Computed values

Mg_4/Ge(100)-p(2×2), clean, asymmetric dimers (lowest-energy geometry found, no chemical reaction with the support) was studied in r²SCAN+rVV10 (remark: this method missed its lab check; an atom lies within the surface; the flat form isn't level), where its binding energy per atom against isolated adatoms (positive if bound) equals 0.12 eV, its energy per atom relative to the bulk metal equals -0.24 eV, its binding energy per atom against free atoms (positive if bound) equals 2.05 eV and its energy to split into adsorbed clusters of 2 and 2 atoms equals 0.31 eV. H_i point defect near the interface of a-HfO$_2$ on a-In$_2$O$_3$ (distance to interface 1 = 0.9 Å, in a-In$_2$O$_3$, CN(O) = 1 at q = +1, CN(In) = 1 at q = -1) was studied in r2SCAN (remark: one site in one model; shallow levels aren't counted), where its stable charge across the gap of amorphous In2O3 equals 1 e. O on N's site next to interstitial H in beta-Si3N4 in P63/m (on the N site with 3 Si neighbours at a mean 1.74 Å, net spin 1 μB at charge -1 and 0 μB at charge -2, in a metastable form at charge -1) was studied in HISS (remark: one charge is never the lowest (negative U); it has rearranged away from the named sites; the pair isn't bound at some charges; one vibration describes it poorly; such barriers missed their lab check, and real ones can be far lower), where its classical capture barrier from the configuration-coordinate curves (electron capture at charge -1) equals 0.01 eV, its Marcus capture barrier (electron capture at charge -1) equals 0.00 eV and its Marcus capture barrier (hole capture at charge -2) equals 0.75 eV. Within r²SCAN molecular dynamics, one impact of a neutral 50 eV Ar atom on p(2×1)-O/Mo(110) with O at 0.5 ML in 3-fold hollow sites (incident 75° off normal, on a line 1.77 Å from O 1.1 Å above the top and 0.94 Å from O 1.1 Å above the top, slab at 0 K, depth measured down from the highest host atom, negative above it) (remark: one trajectory, not a mean) is found to have a kinetic energy of the projectile (at 0.8 fs) of 50.02 eV, a kinetic energy of the projectile (at 5 fs) of 50.00 eV, a kinetic energy of the projectile (at 9.2 fs) of 49.97 eV, a kinetic energy of the projectile (at 13.4 fs) of 49.98 eV, a kinetic energy of the projectile (at 17.6 fs) of 49.98 eV and a kinetic energy of the projectile (at 21.7 fs) of 49.98 eV. Within r2SCAN, the nearest metal to an H on metal at an O vacancy holding one H (charge -1; with two electrons trapped on metals) in amorphous multicomponent oxide with In, Ga and Zn cations in a mole ratio of 4:1:1 (remark: such values missed their lab check; a learned potential made the glass; most sites may ionize in a larger cell; some sites include a lasting rearrangement of the glass; most sites are probably less stable than at charge +1) is found to have a size of the quadrupole coupling C_Q of ⁶⁷Zn (mean over 6 sites where that is Zn) of 23.2 MHz, a size of the quadrupole coupling C_Q of ⁶⁷Zn (lowest of 6 sites where that is Zn) of 18.3 MHz, a size of the quadrupole coupling C_Q of ⁶⁷Zn (highest of 6 sites where that is Zn) of 32.3 MHz and a scatter (1σ) of the size of the quadrupole coupling C_Q of ⁶⁷Zn (over 6 sites where that is Zn) of 5.3 MHz. Within ωB97M-V with measured sublimation enthalpies and rev-vdW-DF2's formation energy of the solid, the reaction 13 Al(C2H5)3(g) + 5 Ni(CH2CHCH2)2(g) → Ni5Al3(s) + 10 Al(CH2CHCH2)(C2H5)2(g) + 19/2 C2H4(g) + 19/2 C2H6(g) (remark: this method missed its lab check) is found to have a reaction enthalpy at 298 K of -10.53 eV. Within PBEsol on HSE06 geometries, the Cu interstitial complexed with N at the O position (Cu$_\text{i}$–N$_\text{O}$) in alpha-Al$_2$O$_3$ (charge +2, spin 1, about C1 symmetry, nucleus: Al with 5 O at 1.83 to 1.99 Å and 1 N at 2.03 Å, 3.65 Å from the atom with the most spin) (remark: the isotropic part lacks core polarization) is found to have an isotropic ²⁷Al hyperfine coupling a of 7.30 MHz and an axial ²⁷Al hyperfine coupling b (A∥ = a + 2b) of 1.50 MHz. La at the Hf position complexed with C at the O position (LaHf–CO) in monoclinic HfO$_2$ (charge 0, spin 1/2, on the O site with 4 Hf at a mean 2.20 Å, about C1 symmetry, nucleus: Hf with 6 O at 2.00 to 2.35 Å and 1 C at 2.13 Å, 2.13 Å from the atom with the most spin) was studied in HSE06, where its net spin on the atom (in its Voronoi cell) equals 0.005 electrons and its net d spin on the atom (in its PAW sphere) equals 0.003 electrons. The band of the O-H stretch of weakly hydrogen-bonded OH bonded to Si (the higher in wavenumber of 2 such; 2 modes per cell) at the reacting site before the step O-H* + Ru(EtCp)(dmpd) → O-Ru(EtCp)* + Hdmpd (dmpd = 2,4-dimethylpentadienyl) on α-cristobalite SiO2(101) with 4.9 single silanols per nm² (1.6 nm² cell) was studied in PBEsol (remark: not checked against measurements), where its infrared intensity (per cell, field normal to the surface) equals 3.4 km/mol. Within optB86b-vdW on r²SCAN geometries, Be at the Hf position (BeHf) in HfN in Fm$\bar{3}$m, No. 225 (chemical potentials bounded by the elemental phases or spontaneous vacancy formation, competing compounds not considered) (remark: not checked against measurements) is found to have a solution energy (Hf-rich, Be from bulk Be) of 2.19 eV and a solution energy (N-rich, Be from bulk Be) of 0.54 eV. Within LAK on r²SCAN geometries, a Ga atom (bonded to 4 O; 3.00 Å from the defect) at interstitial H (charge -1; as a hydroxyl; nearest metals Zn at 2.3 Å, Zn at 2.4 Å, Ga at 2.7 Å, Zn at 2.9 Å and Ga at 3.0 Å) in amorphous multicomponent oxide with In, Ga and Zn cations in a mole ratio of 2:1:3 (remark: such values missed their lab check; a learned potential made the glass; it may ionize in a larger cell; metals trap two of the electrons, and in HSE06 such forms are almost never as stable as charge +1) is found to have a quadrupole coupling C_Q of ⁷¹Ga of 13.5 MHz. tetragonal P42/nmc Hf$_{0.25}$Zr$_{0.75}$O$_2$ with Al substituting 6.25% of the cation sites and charge-compensating vacancies on 1.56% of the O sites (fully relaxed, single Zr$_{23}$Hf$_7$Al$_2$O$_{63}$ SQS) was studied in PBEsol (remark: the same calculation in r2SCAN+rVV10 missed its lab check), where its energy relative to the polar Pca21 phase equals 6.9 meV per formula unit. Within r2SCAN, Br hopping between interstitial positions in hafnon (HfSiO$_4$) (path: the lowest for long-range travel along one line, charge +1) (remark: a rival form or path lies close; not checked against measurements) is found to have a migration barrier at a hydrostatic volume change of -1.5% of 0.333 eV, a migration barrier at a hydrostatic volume change of +1.5% of 0.178 eV, a migration barrier at -2% biaxial strain in the (001) plane of 0.548 eV, a migration barrier at +2% biaxial strain in the (001) plane of 0.039 eV, a migration barrier at -1% strain under uniaxial stress along [100] in the most favourable orientation of 0.240 eV and a migration barrier at +1% strain under uniaxial stress along [100] in the most favourable orientation of 0.121 eV. Within rev-vdW-DF2, the reaction Ru(dmbd)(CO)3* → Ru(dmbd)(CO)2* + CO* on Al-terminated RuAl(100) precovered with 1.2 dmbd per nm² (1.61 nm² cell, dmbd: 2,3-dimethylbutadiene) (remark: this method missed its lab check on clean surfaces' barriers; the barrier may be far too high, as the path may not begin at the reactant's lowest pose; the saddle has no imaginary mode on a rigid slab; it binds differently on the clean surface) is found to have an energy of the transition state less that on the clean surface, both relative to the gas of 0.18 eV. A surface Mg atom (bonded to 5 O, and to F of the adsorbate; level with the adsorbate-free surface's top heavy atom; one of 3 alike) beside intact adsorbed hexafluorobutadiene on clean MgO(100) (coverage = 0.71/nm2) was studied in r²SCAN+rVV10 (remark: at best metastable, as a reacted form is lower), where its shortest bond length Mg-O equals 1.99 Å, its longest bond length Mg-O equals 2.15 Å and its bond length Mg-F (to the adsorbate) equals 2.22 Å. a fluorine adatom on silver (100) was studied in transition-state theory on PBEsol with r²SCAN+rVV10's prefactor (remark: the same calculation in r2SCAN+rVV10 missed its lab check on barriers), where its rate per path of hopping in the easiest direction (25 °C) equals 1.1e+10 s⁻¹ and its rate per path of hopping in the easiest direction (100 °C) equals 3e+10 s⁻¹.